Calculated properties

| compound | space group | method | small-sphere absorption in water over the 400–700 nm range [μm²/μm³] | small-sphere absorption in water over the 700–1350 nm range [μm²/μm³] |
|---|---|---|---|---|
| LaPtCuSn₂ | P4/nmm | r2SCAN meta-GGA | 18 | 8.1 |
| Zr₂Zn₁₆Al | R3m | r2SCAN meta-GGA | 8.3 | 4.1 |
| Mg2AuGe | P4/mmm | r2SCAN meta-GGA | 18 | 0.92 |
| Ti2MoZn | P4/mmm | r2SCAN meta-GGA | 9.8 | 4.5 |